Relaxed structures from a DFT study of these cases:
- tetrakis(dimethylamido)hafnium adsorbed on a full inhibitor layer of aniline (bound by aniline → C6H6N* + ½ H2; 3.9 per nm²) on bare cubic TaN(100), distorted
- the reaction Hf(NMe2)4 → C8H23HfN4* + H* (by C-H scission, on the surface's metal atoms; Hf(NMe2)4 = tetrakis(dimethylamido)hafnium) at a full inhibitor layer of aniline (bound by aniline → C6H6N* + ½ H2; 3.9 per nm²) on bare cubic TaN(100), distorted
- the reaction Hf(NMe2)4 → Hf(NMe2)3* + NMe2* (Hf(NMe2)4 = tetrakis(dimethylamido)hafnium) at a full inhibitor layer of aniline (bound by aniline → C6H6N* + ½ H2; 3.9 per nm²) on bare cubic TaN(100), distorted
- the reaction [C6H5N]H* + Hf(NMe2)4 → [C6H5N]Hf(NMe2)3* + HNMe2 (Hf(NMe2)4 = tetrakis(dimethylamido)hafnium) at a full inhibitor layer of aniline (bound by aniline → C6H6N* + ½ H2; 3.9 per nm²) on bare cubic TaN(100), distorted
- tetrakis(dimethylamido)hafnium adsorbed on a full inhibitor layer of aniline (bound by aniline → C6H6N* + ½ H2; 3.9 per nm²), less one molecule per cell, on bare cubic TaN(100), distorted
- the reaction Hf(NMe2)4 → C8H23HfN4* + H* (by C-H scission, on the surface's metal atoms; Hf(NMe2)4 = tetrakis(dimethylamido)hafnium) at a full inhibitor layer of aniline (bound by aniline → C6H6N* + ½ H2; 3.9 per nm²), less one molecule per cell, on bare cubic TaN(100), distorted
- the reaction [C6H6N]* + Hf(NMe2)4 → NMe2* + [C6H6N]Hf(NMe2)3* (Hf(NMe2)4 = tetrakis(dimethylamido)hafnium) at a full inhibitor layer of aniline (bound by aniline → C6H6N* + ½ H2; 3.9 per nm²), less one molecule per cell, on bare cubic TaN(100), distorted
- the reaction Hf(NMe2)4 → Hf(NMe2)3* + NMe2* (Hf(NMe2)4 = tetrakis(dimethylamido)hafnium) at a full inhibitor layer of aniline (bound by aniline → C6H6N* + ½ H2; 3.9 per nm²), less one molecule per cell, on bare cubic TaN(100), distorted

They can include metastable forms and reference structures, such as a clean host or a free molecule. Learned potentials proposed many of the starting structures, and made any amorphous part.

A slab (C44H60HfN58Ta48, net moment 0.4 μB), relaxed in r2SCAN+rVV10 with the first 32 atoms held:
211
Lattice="12.4087 0 0 0 12.4087 0 0 0 30" pbc="T T F"
N 0 0 6
N 3.102 0 6
N 6.204 0 6
N 9.306 0 6
Ta 1.551 1.551 6
Ta 4.653 1.551 6
Ta 7.755 1.551 6
Ta 10.858 1.551 6
N 0 3.102 6
N 3.102 3.102 6
N 6.204 3.102 6
N 9.306 3.102 6
Ta 1.551 4.653 6
Ta 4.653 4.653 6
Ta 7.755 4.653 6
Ta 10.858 4.653 6
N 0 6.204 6
N 3.102 6.204 6
N 6.204 6.204 6
N 9.306 6.204 6
Ta 1.551 7.755 6
Ta 4.653 7.755 6
Ta 7.755 7.755 6
Ta 10.858 7.755 6
N 0 9.306 6
N 3.102 9.306 6
N 6.204 9.306 6
N 9.306 9.306 6
Ta 1.551 10.858 6
Ta 4.653 10.858 6
Ta 7.755 10.858 6
Ta 10.858 10.858 6
N 7.806 4.462 8.044
N 4.591 4.852 8.045
N 1.601 7.955 8.044
Ta 0.178 0.008 8.137
N 4.683 1.406 8.149
N 10.851 1.361 8.054
N 1.545 1.745 8.057
N 7.753 1.733 8.065
Ta 12.211 3.1 8.148
N 1.52 4.508 8.118
N 10.854 4.842 8.058
N 4.656 7.58 8.079
N 10.807 7.579 8.067
Ta 6.012 9.314 8.147
N 1.558 10.687 8.066
N 7.749 10.671 8.061
N 4.654 11.056 8.061
Ta 6.397 12.401 8.141
Ta 6.045 3.171 8.162
Ta 6.337 6.165 8.188
Ta 0.154 6.259 8.165
N 7.72 7.914 8.15
Ta 12.27 9.257 8.172
N 10.889 11.004 8.156
Ta 9.162 -0.001 8.259
Ta 3.231 3.127 8.25
Ta 9.465 3.087 8.281
Ta 2.964 6.233 8.287
Ta 9.156 6.201 8.281
Ta 3.262 9.316 8.288
Ta 9.427 9.299 8.28
Ta 2.95 12.404 8.274
Ta 1.635 1.516 10.249
Ta 4.59 1.591 10.199
Ta 1.638 4.682 10.224
Ta 7.724 4.654 10.245
Ta 7.809 7.721 10.224
Ta 10.752 10.77 10.225
N 12.37 0.038 10.323
Ta 7.827 1.434 10.279
N 6.244 3.001 10.348
N 0.051 3.114 10.341
Ta 10.766 4.582 10.26
Ta 1.516 7.717 10.271
Ta 4.591 10.792 10.272
N 6.171 12.398 10.337
Ta 10.859 1.609 10.351
Ta 4.704 4.608 10.363
N 12.388 6.114 10.359
N 6.18 6.271 10.422
Ta 4.557 7.849 10.417
Ta 10.877 7.76 10.358
N 6.226 9.307 10.363
N 0.002 9.366 10.392
Ta 7.818 10.887 10.352
Ta 1.573 10.991 10.388
N 3.087 3.123 10.548
N 9.205 3.082 10.514
N 2.954 9.34 10.506
N 9.42 12.392 10.53
N 3.2 0.025 10.557
N 3.142 6.196 10.564
N 9.309 6.187 10.553
N 9.266 9.251 10.61
N 7.725 1.22 12.525
N 1.674 1.432 12.499
N 11.036 4.37 12.495
H 12.051 4.544 12.513
N 7.465 4.813 12.501
N 1.308 7.443 12.503
N 4.553 10.705 12.506
C 10.86 1.885 12.577
C 5.062 4.176 12.561
H 7.384 5.829 12.597
C 11.2 7.553 12.575
C 4.462 8.215 12.625
C 7.678 11.125 12.559
C 1.286 11.383 12.579
H 1.872 6.609 12.683
H 8.629 1.602 12.826
H 2.544 1.887 12.777
H 0.923 2.064 12.794
H 5.456 11.09 12.802
H 3.841 11.379 12.795
H 7.025 1.876 12.878
H 7.594 9.008 12.91
H 0.39 9.484 12.923
H 3.018 3.724 13.008
H 8.321 4.551 12.988
H 10.645 5.171 12.996
H 9.099 7.644 13.005
H 1.839 8.195 12.953
H 10.796 12.182 13.007
H 4.409 6.128 13.089
C 10.777 3.133 13.23
C 6.323 4.209 13.184
C 0.022 7.3 13.209
C 7.558 12.349 13.233
C 1.492 0.188 13.252
C 4.339 9.464 13.252
C 10.718 0.772 13.429
C 4.037 3.674 13.388
C 10.081 7.451 13.427
C 7.566 9.988 13.381
C 0.763 10.372 13.404
C 4.333 7.123 13.501
C 6.558 3.727 14.47
C 7.321 0.022 14.604
C 1.398 0.319 14.635
C 10.474 3.261 14.584
C 0.121 6.944 14.555
C 4.035 9.613 14.602
C 4.245 3.168 14.668
C 10.429 0.874 14.787
C 10.154 7.12 14.776
C 7.36 10.042 14.752
C 0.606 10.484 14.78
H 7.562 3.778 14.889
C 4.066 7.24 14.862
H 10.421 4.251 15.03
H 1.104 6.768 14.985
H 3.915 10.612 15.014
H 7.234 0.997 15.072
H 1.593 1.285 15.095
H 3.416 2.772 15.249
C 5.523 3.173 15.21
C 11.393 6.851 15.347
H 7.263 9.126 15.325
H 0.188 9.656 15.343
C 10.275 2.126 15.365
H 9.25 7.075 15.375
C 3.891 8.501 15.42
C 7.225 11.277 15.372
C 0.987 11.657 15.417
H 10.304 12.383 15.377
H 0.939 3.559 15.483
H 3.978 6.34 15.466
H 4.949 0.399 16.223
H 5.695 2.772 16.202
H 2.081 4.72 16.181
H 10.029 2.227 16.416
C 1.261 4.039 16.424
H 11.478 6.589 16.396
H 7.04 11.348 16.438
H 3.652 8.628 16.47
H 0.906 11.763 16.492
H 3.24 0.488 16.664
H 0.405 4.639 16.77
H 0.184 1.641 16.933
C 4.249 0.41 17.071
H 5.726 5.939 17.117
N 1.672 3.07 17.415
H 4.339 11.842 17.574
H 3.339 6.663 17.695
C 0.578 2.196 17.794
H 6.635 1.408 17.901
H 6.333 4.461 17.874
N 4.513 1.501 17.98
C 5.678 5.322 18.026
H 12.145 2.76 18.228
N 4.331 4.888 18.312
H 0.904 1.467 18.543
Hf 3.389 3.105 18.521
C 5.804 1.381 18.625
C 3.431 5.997 18.565
H 2.418 5.634 18.793
H 6.092 5.919 18.852
H 5.894 0.44 19.189
H 5.964 2.202 19.336
H 3.756 6.607 19.421
H 2.746 0.728 20.227
N 2.925 2.805 20.489
C 2.623 1.486 21.005
H 3.083 4.798 21.134
H 1.59 1.418 21.382
C 2.834 3.81 21.525
H 3.29 1.214 21.837
H 1.823 3.864 21.957
H 3.527 3.6 22.355

A slab (C44H60HfN58Ta48, net moment 0.2 μB), relaxed in r2SCAN+rVV10 with the first 32 atoms held:
211
Lattice="12.4087 0 0 0 12.4087 0 0 0 30" pbc="T T F"
N 0 0 6
N 3.102 0 6
N 6.204 0 6
N 9.306 0 6
Ta 1.551 1.551 6
Ta 4.653 1.551 6
Ta 7.755 1.551 6
Ta 10.858 1.551 6
N 0 3.102 6
N 3.102 3.102 6
N 6.204 3.102 6
N 9.306 3.102 6
Ta 1.551 4.653 6
Ta 4.653 4.653 6
Ta 7.755 4.653 6
Ta 10.858 4.653 6
N 0 6.204 6
N 3.102 6.204 6
N 6.204 6.204 6
N 9.306 6.204 6
Ta 1.551 7.755 6
Ta 4.653 7.755 6
Ta 7.755 7.755 6
Ta 10.858 7.755 6
N 0 9.306 6
N 3.102 9.306 6
N 6.204 9.306 6
N 9.306 9.306 6
Ta 1.551 10.858 6
Ta 4.653 10.858 6
Ta 7.755 10.858 6
Ta 10.858 10.858 6
N 1.524 1.75 8.047
N 1.53 4.479 8.035
N 7.746 4.472 8.048
N 10.887 4.856 8.038
N 4.652 1.383 8.123
N 10.852 1.389 8.066
N 7.767 1.729 8.054
N 4.631 4.841 8.06
N 4.657 7.572 8.073
N 10.848 7.595 8.086
N 1.571 7.956 8.057
N 1.555 10.69 8.059
N 7.728 10.677 8.063
N 4.666 11.046 8.063
N 10.876 11.031 8.127
Ta 9.146 12.404 8.146
Ta 2.916 0.01 8.155
Ta 3.25 3.129 8.176
Ta 6.041 3.132 8.227
Ta 9.478 3.134 8.174
Ta 0.173 6.231 8.232
Ta 2.93 6.202 8.19
Ta 9.159 6.19 8.172
N 7.758 7.916 8.164
Ta 3.285 9.308 8.151
Ta 9.461 9.314 8.162
Ta 0.161 0.019 8.262
Ta 12.236 3.117 8.27
Ta 6.32 6.182 8.272
Ta 6.041 9.306 8.282
Ta 12.291 9.293 8.293
Ta 6.374 12.398 8.271
Ta 1.534 1.516 10.244
Ta 4.681 1.585 10.177
Ta 10.862 4.585 10.25
Ta 7.698 4.684 10.249
Ta 7.703 7.724 10.221
Ta 10.842 10.792 10.201
Ta 7.708 1.434 10.269
Ta 1.546 4.673 10.295
Ta 1.463 7.75 10.288
N 3.041 9.345 10.348
Ta 4.696 10.797 10.275
N 3.138 0.003 10.38
N 9.351 -0.001 10.377
Ta 10.941 1.624 10.367
N 6.29 3.023 10.438
N 3.131 3.1 10.404
N 9.252 3.077 10.372
Ta 4.794 4.613 10.391
N 3.129 6.221 10.392
N 9.308 6.229 10.408
N 12.364 6.151 10.42
Ta 10.964 7.798 10.383
Ta 4.672 7.857 10.403
N 9.299 9.282 10.442
Ta 7.706 10.902 10.369
Ta 1.459 10.978 10.393
N 6.098 0.002 10.524
N 12.301 0.029 10.495
N 0.087 3.12 10.468
N 6.286 9.308 10.55
N 6.163 6.264 10.551
N 0.038 9.383 10.563
H 1.483 4.713 12.135
N 7.739 1.239 12.522
N 1.716 1.444 12.472
N 11.047 4.394 12.494
H 12.067 4.561 12.535
N 7.555 4.794 12.516
N 1.312 7.398 12.509
N 4.536 10.714 12.5
C 10.872 1.908 12.584
C 5.139 4.173 12.578
H 1.746 6.467 12.568
C 11.213 7.575 12.592
C 4.483 8.217 12.604
C 7.68 11.148 12.577
C 1.32 11.39 12.604
H 2.636 1.84 12.678
H 7.554 5.805 12.674
H 3.763 11.339 12.747
H 8.672 1.589 12.769
H 1.049 2.136 12.822
H 5.393 11.158 12.844
H 7.084 1.919 12.912
H 7.62 9.034 12.947
H 3.1 3.683 13.004
H 8.404 4.445 12.96
H 10.646 5.197 12.982
H 4.403 6.125 13.044
H 9.109 7.677 12.999
H 1.942 8.02 13.019
H 0.541 9.456 13.027
H 10.829 12.206 13.021
C 1.517 0.215 13.247
C 10.769 3.161 13.225
C 6.396 4.223 13.209
C 0.031 7.316 13.23
C 4.355 9.461 13.239
C 7.572 12.377 13.244
C 10.731 0.797 13.438
C 4.114 3.644 13.389
C 10.087 7.477 13.43
C 7.593 10.017 13.409
C 4.341 7.116 13.467
C 0.864 10.381 13.47
C 6.623 3.764 14.504
C 7.352 0.06 14.617
C 1.42 0.385 14.627
C 10.436 3.291 14.572
C 0.12 6.962 14.575
C 4.068 9.599 14.594
C 4.323 3.146 14.674
C 10.429 0.904 14.793
C 10.151 7.141 14.78
C 4.088 7.222 14.831
C 7.407 10.082 14.784
C 0.714 10.527 14.844
H 7.621 3.835 14.932
H 10.358 4.283 15.011
H 1.097 6.769 15.011
H 3.952 10.594 15.015
H 7.267 1.039 15.078
H 1.585 1.374 15.051
H 3.492 2.733 15.238
C 5.59 3.194 15.236
H 10.314 0.006 15.388
C 10.244 2.157 15.357
H 3.996 6.318 15.427
C 11.385 6.87 15.359
H 9.242 7.092 15.373
C 3.934 8.48 15.403
H 7.326 9.17 15.365
H 0.341 9.697 15.434
C 7.268 11.321 15.394
C 1.04 11.736 15.441
H 0.355 3.978 15.835
H 2.083 4.706 15.932
H 5.76 2.809 16.235
H 4.981 0.428 16.303
C 1.325 4.037 16.316
H 9.981 2.262 16.404
H 11.468 6.591 16.404
H 3.712 8.6 16.458
H 7.094 11.398 16.462
H 0.95 11.873 16.513
H 3.259 0.55 16.675
H 0.177 1.72 16.915
C 4.249 0.465 17.124
H 5.74 5.992 17.099
N 1.655 3.177 17.325
H 3.346 6.707 17.65
H 4.303 11.907 17.65
C 0.573 2.299 17.756
H 6.35 4.526 17.876
H 6.617 1.444 18.001
N 4.497 1.572 18.02
C 5.69 5.385 18.014
H 12.153 2.873 18.19
N 4.344 4.946 18.294
H 0.927 1.598 18.518
Hf 3.371 3.189 18.499
C 3.43 6.051 18.526
C 5.768 1.454 18.704
H 2.413 5.682 18.733
H 6.093 5.993 18.838
H 5.827 0.532 19.303
H 5.924 2.296 19.391
H 3.735 6.667 19.385
H 2.675 0.838 20.214
N 2.828 2.923 20.45
C 2.535 1.606 20.98
H 2.976 4.922 21.081
H 1.499 1.533 21.345
C 2.728 3.936 21.478
H 3.195 1.352 21.824
H 1.713 3.989 21.901
H 3.415 3.733 22.314

A slab (C38H54HfN57Ta48), relaxed in r2SCAN+rVV10 with the first 32 atoms held:
198
Lattice="12.4087 0 0 0 12.4087 0 0 0 27.5" pbc="T T F"
N 0 0 6
N 3.102 0 6
N 6.204 0 6
N 9.306 0 6
Ta 1.551 1.551 6
Ta 4.653 1.551 6
Ta 7.755 1.551 6
Ta 10.858 1.551 6
N 0 3.102 6
N 3.102 3.102 6
N 6.204 3.102 6
N 9.306 3.102 6
Ta 1.551 4.653 6
Ta 4.653 4.653 6
Ta 7.755 4.653 6
Ta 10.858 4.653 6
N 0 6.204 6
N 3.102 6.204 6
N 6.204 6.204 6
N 9.306 6.204 6
Ta 1.551 7.755 6
Ta 4.653 7.755 6
Ta 7.755 7.755 6
Ta 10.858 7.755 6
N 0 9.306 6
N 3.102 9.306 6
N 6.204 9.306 6
N 9.306 9.306 6
Ta 1.551 10.858 6
Ta 4.653 10.858 6
Ta 7.755 10.858 6
Ta 10.858 10.858 6
N 4.646 1.361 8.096
N 10.856 1.386 8.078
N 7.759 1.704 8.058
N 1.562 1.761 8.108
N 1.552 4.49 8.108
N 7.752 4.465 8.068
N 4.633 4.845 8.075
N 10.859 4.839 8.065
Ta 9.139 6.199 8.148
N 4.667 7.567 8.062
N 10.817 7.605 8.084
N 7.756 7.934 8.112
N 1.561 7.954 8.062
N 1.548 10.669 8.08
N 7.71 10.679 8.069
N 4.658 11.042 8.062
N 10.903 11.033 8.081
Ta 2.921 12.403 8.137
Ta 9.156 12.388 8.146
Ta 0.155 0.03 8.218
Ta 3.29 3.117 8.151
Ta 6.048 3.12 8.237
Ta 9.469 3.111 8.156
Ta 0.133 6.245 8.224
Ta 2.942 6.231 8.171
Ta 3.292 9.287 8.164
Ta 9.443 9.345 8.166
Ta 12.24 3.108 8.281
Ta 6.323 6.179 8.272
Ta 6.032 9.31 8.28
Ta 12.269 9.264 8.287
Ta 6.37 12.384 8.291
Ta 1.5 1.552 10.189
Ta 4.676 1.615 10.173
Ta 1.544 4.685 10.186
Ta 7.691 7.687 10.19
Ta 10.841 10.774 10.179
Ta 1.479 10.909 10.17
Ta 7.712 1.41 10.273
Ta 10.9 4.544 10.264
Ta 7.668 4.688 10.261
Ta 1.444 7.773 10.282
Ta 4.683 10.812 10.274
N 3.075 0.014 10.398
N 9.376 0.002 10.365
Ta 10.969 1.643 10.388
N 6.303 3.013 10.447
N 3.109 3.109 10.419
N 9.264 3.081 10.352
Ta 4.786 4.591 10.408
N 3.093 6.202 10.409
N 9.308 6.206 10.382
Ta 10.965 7.803 10.395
Ta 4.662 7.852 10.402
N 3.03 9.344 10.367
N 9.291 9.267 10.421
Ta 7.704 10.898 10.369
N 6.078 0.006 10.532
N 12.37 -0.001 10.517
N 12.39 6.142 10.481
N 6.28 9.304 10.535
N 0.138 3.143 10.577
N 6.137 6.258 10.558
N 0.033 9.402 10.586
N 7.711 1.241 12.527
N 11.002 4.411 12.525
N 7.52 4.788 12.535
N 1.305 7.723 12.54
N 4.598 10.684 12.516
C 10.832 1.927 12.602
C 5.109 4.133 12.598
H 12.003 4.608 12.632
C 11.207 7.662 12.607
C 4.46 8.199 12.604
C 7.696 11.151 12.583
H 0.996 1.283 12.741
H 7.533 5.796 12.698
H 1.863 10.848 12.736
H 8.624 1.626 12.791
H 1.716 8.612 12.837
H 5.562 10.941 12.767
H 2.732 0.844 12.875
H 7.022 1.902 12.891
H 1.987 7.039 12.876
H 0.15 11.3 12.881
H 4.018 11.437 12.884
H 3.096 3.499 12.983
H 8.366 4.425 12.976
H 10.553 5.212 12.977
H 9.098 7.583 12.994
H 7.683 9.037 12.954
H 10.717 12.228 13.016
H 4.396 6.107 13.054
C 6.359 4.231 13.242
C 4.291 9.444 13.231
C 10.716 3.174 13.252
C 0.036 7.529 13.262
C 7.573 12.378 13.253
C 10.676 0.816 13.449
C 1.804 1.001 13.449
C 4.091 3.596 13.412
C 10.086 7.484 13.439
C 7.639 10.018 13.418
C 4.282 7.1 13.465
C 1.062 11.126 13.465
H 1.975 1.882 14.075
H 0.898 10.243 14.089
N 1.438 12.265 14.253
C 7.366 0.061 14.627
C 10.377 3.299 14.596
C 6.577 3.849 14.563
C 0.144 7.207 14.615
C 3.874 9.582 14.552
C 4.286 3.199 14.734
C 10.396 0.914 14.811
C 3.926 7.207 14.807
C 10.165 7.179 14.796
C 7.474 10.083 14.796
H 0.6 3.236 15.02
H 7.567 3.959 14.999
H 10.298 4.29 15.037
H 3.699 10.572 14.962
H 7.266 1.039 15.088
H 1.13 7.108 15.062
H 3.463 2.795 15.317
C 5.538 3.322 15.32
H 10.269 0.013 15.398
C 10.213 2.164 15.386
H 3.815 6.306 15.404
C 11.412 7.025 15.39
H 9.258 7.062 15.382
C 3.684 8.462 15.353
H 7.428 9.171 15.383
C 7.326 11.321 15.407
H 4.167 0.47 15.848
C 0.933 3.474 16.032
H 1.779 4.177 15.957
H 0.428 9.996 16.218
Hf 1.257 0.297 16.256
H 5.705 3.017 16.346
H 11.075 10.146 16.278
H 9.963 2.261 16.437
H 11.503 6.779 16.442
H 3.363 8.581 16.382
H 0.107 4.014 16.519
H 7.183 11.398 16.479
H 4.868 11.478 16.657
N 1.295 2.281 16.765
C 12.001 10.342 16.84
C 4.198 12.337 16.801
N 12.157 11.742 17.187
N 2.876 11.921 17.217
H 4.674 0.595 17.54
H 11.99 9.702 17.735
H 10.129 12.098 17.671
H 2.662 3.279 18.044
C 1.776 2.627 18.092
C 11.139 12.203 18.099
H 11.295 0.847 18.342
H 3.563 10.252 18.317
C 2.927 11.144 18.434
H 2.053 1.731 18.654
H 1.009 3.165 18.67
H 1.927 10.816 18.721
H 11.149 11.63 19.038
H 3.348 11.722 19.273

A slab (C38H54HfN57Ta48), relaxed in r2SCAN+rVV10 with the first 32 atoms held:
198
Lattice="12.4087 0 0 0 12.4087 0 0 0 27.5" pbc="T T F"
N 0 0 6
N 3.102 0 6
N 6.204 0 6
N 9.306 0 6
Ta 1.551 1.551 6
Ta 4.653 1.551 6
Ta 7.755 1.551 6
Ta 10.858 1.551 6
N 0 3.102 6
N 3.102 3.102 6
N 6.204 3.102 6
N 9.306 3.102 6
Ta 1.551 4.653 6
Ta 4.653 4.653 6
Ta 7.755 4.653 6
Ta 10.858 4.653 6
N 0 6.204 6
N 3.102 6.204 6
N 6.204 6.204 6
N 9.306 6.204 6
Ta 1.551 7.755 6
Ta 4.653 7.755 6
Ta 7.755 7.755 6
Ta 10.858 7.755 6
N 0 9.306 6
N 3.102 9.306 6
N 6.204 9.306 6
N 9.306 9.306 6
Ta 1.551 10.858 6
Ta 4.653 10.858 6
Ta 7.755 10.858 6
Ta 10.858 10.858 6
N 7.795 4.456 8.047
Ta 0.168 0.027 8.128
N 4.685 1.4 8.12
N 10.852 1.364 8.065
N 7.751 1.721 8.072
N 1.541 1.762 8.104
Ta 12.205 3.108 8.143
Ta 6.044 3.159 8.149
N 1.521 4.512 8.111
N 10.848 4.84 8.065
N 4.616 4.85 8.067
N 4.665 7.587 8.076
N 10.792 7.565 8.064
N 1.609 7.946 8.051
N 7.733 7.926 8.105
N 1.533 10.677 8.108
N 7.764 10.67 8.064
N 10.905 11.008 8.123
N 4.65 11.057 8.058
Ta 6.4 12.39 8.143
Ta 2.968 0.006 8.224
Ta 6.349 6.17 8.18
Ta 0.145 6.26 8.172
Ta 12.252 9.228 8.161
Ta 6.021 9.325 8.16
Ta 3.242 3.139 8.257
Ta 9.459 3.086 8.297
Ta 2.979 6.228 8.283
Ta 9.149 6.194 8.274
Ta 3.275 9.298 8.275
Ta 9.438 9.305 8.265
Ta 9.167 12.404 8.27
Ta 1.624 1.544 10.183
Ta 4.557 1.628 10.203
Ta 1.658 4.689 10.211
Ta 7.724 4.662 10.249
Ta 7.821 7.718 10.196
Ta 10.774 10.766 10.212
Ta 1.626 10.943 10.184
N 6.162 0 10.328
Ta 7.828 1.434 10.281
N 6.241 3.01 10.33
Ta 10.779 4.576 10.266
Ta 1.509 7.735 10.263
Ta 4.594 10.805 10.26
N 0.029 0.014 10.373
Ta 10.847 1.622 10.373
N 0.056 3.115 10.352
Ta 4.661 4.577 10.396
N 12.403 6.122 10.383
N 6.175 6.259 10.401
Ta 10.873 7.773 10.359
Ta 4.578 7.861 10.419
N 6.239 9.313 10.366
N 0.019 9.384 10.393
Ta 7.827 10.897 10.355
N 9.201 3.088 10.527
N 9.319 6.191 10.547
N 2.971 9.338 10.515
N 9.438 12.393 10.535
N 3.146 0.036 10.581
N 3.037 3.11 10.618
N 3.139 6.214 10.574
N 9.268 9.266 10.59
N 7.675 1.249 12.522
N 11.051 4.385 12.504
H 12.07 4.495 12.527
N 7.439 4.882 12.502
H 7.3 5.895 12.548
N 1.276 7.783 12.509
N 4.636 10.678 12.502
C 10.818 1.912 12.595
C 5.067 4.122 12.593
C 11.181 7.659 12.581
C 4.46 8.201 12.626
C 7.7 11.155 12.568
H 1.594 8.731 12.725
H 5.619 10.902 12.705
H 1.013 1.217 12.791
H 8.556 1.663 12.848
H 6.946 1.891 12.842
H 2.009 7.198 12.916
H 7.712 9.041 12.941
H 1.895 10.868 12.882
H 4.102 11.455 12.889
H 2.749 0.855 13.026
H 3.087 3.424 13.027
H 8.304 4.69 13.006
H 10.699 5.211 12.995
H 9.079 7.538 12.999
H 0.181 11.322 12.972
H 10.68 12.219 13.032
H 4.36 6.114 13.105
C 10.72 3.166 13.235
C 6.327 4.255 13.214
C 0.016 7.547 13.227
C 4.321 9.457 13.238
C 7.527 12.379 13.234
C 4.088 3.548 13.43
C 10.074 7.463 13.43
C 7.628 10.021 13.402
C 10.634 0.813 13.451
C 4.272 7.115 13.502
C 1.794 1.008 13.553
C 1.076 11.144 13.587
H 1.898 1.919 14.143
H 0.891 10.261 14.205
N 1.429 12.289 14.383
C 6.586 3.865 14.526
C 7.259 0.056 14.598
C 10.339 3.311 14.565
C 0.144 7.224 14.579
C 3.921 9.619 14.56
C 4.323 3.139 14.742
C 10.305 0.929 14.801
C 3.93 7.248 14.847
C 10.17 7.159 14.785
C 7.406 10.08 14.772
H 7.581 4.006 14.941
H 10.27 4.307 14.997
H 1.136 7.144 15.015
H 3.769 10.62 14.953
H 7.125 1.031 15.054
H 3.525 2.695 15.33
C 5.583 3.296 15.3
H 10.148 0.036 15.392
C 10.112 2.186 15.355
H 0.307 2.87 15.358
H 9.271 7.028 15.38
C 11.426 7.023 15.367
C 3.714 8.515 15.377
H 7.353 9.167 15.356
C 7.207 11.315 15.376
H 3.804 6.359 15.457
H 1.636 3.955 15.807
H 4.208 0.229 16.226
C 0.891 3.244 16.201
H 5.785 2.986 16.32
H 0.156 10.005 16.258
H 10.825 10.321 16.254
Hf 1.262 0.199 16.42
H 9.82 2.297 16.393
H 11.532 6.775 16.417
H 3.4 8.653 16.405
H 7.017 11.389 16.441
H 0.201 3.816 16.839
N 1.52 2.158 16.927
C 11.742 10.418 16.856
H 4.737 11.103 16.925
C 4.141 12.006 17.12
N 12.015 11.788 17.246
N 2.765 11.684 17.438
H 10.003 12.303 17.649
H 3.112 3.343 17.662
H 11.634 9.762 17.734
H 4.633 0.142 17.944
C 2.326 2.659 18.022
C 10.999 12.322 18.12
H 11.229 0.947 18.384
H 3.234 9.882 18.446
H 2.805 1.837 18.556
C 2.679 10.822 18.596
H 1.717 3.224 18.743
H 1.639 10.575 18.812
H 10.922 11.741 19.051
H 3.107 11.301 19.491
